{"formula": "amorphous InGaZnO₄", "case": "Zn atom (bonded to 4 O; 2.34 Å from the defect) at an O vacancy holding one H (charge -1; as H on metal; the missing O was bonded to 1 In and 2 Ga; nearest metals Ga at 1.5 Å, Zn at 1.6 Å, Zn at 2.3 Å, Ga at 2.5 Å and Ga at 3.0 Å)", "xc": "LAK on r2SCAN geometries", "remark": "such values missed their lab check; a learned potential made the glass; metals trap two of the electrons, and in HSE06 such forms are almost never as stable as charge +1; the sign means little, as η is near 1", "QCC C_Q for Zn-67 [MHz]": 30.5}